With r²SCAN, we obtain for the 197Au Mössbauer spectrum of Sc5Au2 (space group Ibam) a quadrupole splitting ΔE<sub>Q</sub> of Au of 1.75 mm/s, an electric field gradient V<sub>zz</sub> at Au of 15.5 ×10²¹ V/m² and an Au quadrupolar asymmetry parameter η<sub>Q</sub> of 0.62. With r²SCAN, we obtain for PtIrLa<sub>4</sub> (space group C2/c) an electric field gradient V<sub>zz</sub> at Ir of -33.2 ×10²¹ V/m², an Ir quadrupolar asymmetry parameter η<sub>Q</sub> of 0.62, an unsigned quadrupole coupling constant (QCC) of Ir of 655 MHz, a highest pure quadrupole resonance frequency of iridium of 348 MHz, an electric field gradient V<sub>zz</sub> at Pt of 24.5 ×10²¹ V/m² and a Pt quadrupolar asymmetry parameter η<sub>Q</sub> of 0.81.